Computed values

| Crystal | Space group | Case | Method | Remark | Result |
|---|---|---|---|---|---|
| baddeleyite-type hafnium dioxide | - | fluorine-silicon pair (F_{O}–Si_{Hf}), charge 0, spin 1/2, on the O site with 3 Hf at a mean 2.08 Å, about C1 symmetry, nucleus: O with 1 Si at 1.72 Å and 2 Hf at 2.12 to 2.13 Å, 1.72 Å from the atom with the most spin | r2SCAN on HSE06 geometries | in a test radical the isotropic part was over 25% off the all-electron value | isotropic ¹⁷O hyperfine coupling a -35.8 MHz; axial ¹⁷O hyperfine coupling b (A∥ = a + 2b) -7.89 MHz |
| MgO | Fm-3m | Au on Mg's site, charge 0, spin 1/2, about D4h symmetry, nucleus: O with 5 Mg at 2.04 to 2.15 Å and 1 Au at 2.19 Å, 2.19 Å from the atom with the most spin, mean of 4 alike | DFT-HSE06 | - | isotropic ¹⁷O hyperfine coupling a -57.6 MHz; axial ¹⁷O hyperfine coupling b (A∥ = a + 2b) -20.0 MHz; quadrupole coupling eQVzz/h of ¹⁷O -3.79 MHz; field-gradient asymmetry η 0.02; net spin on the atom (in its Voronoi cell) 0.115 electrons; net s spin on the atom (in its PAW sphere) 0.007 electrons |
| monoclinic gallia | - | sulfur-on-oxygen substitution, charge +3, spin 1/2, on the O site with 3 Ga at a mean 1.91 Å, about C1 symmetry, nucleus: O with 3 Ga at 1.80 to 1.95 Å, 2.96 Å from the atom with the most spin | DD-PBE0 on HSE06 geometries | this charge is never the stable one | isotropic ¹⁷O hyperfine coupling a -7.09 MHz; axial ¹⁷O hyperfine coupling b (A∥ = a + 2b) -5.94 MHz; quadrupole coupling eQVzz/h of ¹⁷O 6.55 MHz; net spin on the atom (in its Voronoi cell) 0.034 electrons |
| monoclinic ZrO2 | P21/c | Co on Zr's site, charge -2, spin 3/2, about C1 symmetry, nucleus: O with 3 Zr at 2.10 to 2.22 Å and 1 Co at 2.25 Å, 2.25 Å from the atom with the most spin | DD-PBE0 on HSE06 geometries | - | isotropic ¹⁷O hyperfine coupling a -8.92 MHz; axial ¹⁷O hyperfine coupling b (A∥ = a + 2b) -2.39 MHz; quadrupole coupling eQVzz/h of ¹⁷O -0.43 MHz; net spin on the atom (in its Voronoi cell) 0.031 electrons |